Calculated properties

When the reaction O-GeF3* + H2O → O-GeF2(OH)* + HF (co-reactant's ligand exchange; following O-H* + GeF4 → O-GeF3* + HF; the grafted Ge is bonded to one O of the surface) on α-cristobalite SiO2(101) with 4.9 single silanols per nm² (1.63 nm² cell) is calculated with HSE06-D3(BJ)//r2SCAN+rVV10 with a CCSD(T) cluster correction (remark: r2SCAN+rVV10 missed its lab check on barriers; a higher saddle may lie on the way), the activation barrier (from the adsorbed state) is 0.53 eV, the transition-state energy (relative to the separated reactants) is -0.09 eV, the reverse barrier (from the adsorbed products) is 0.57 eV and the overall barrier (largest rise from any state to a later one, desorption included) is 0.61 eV.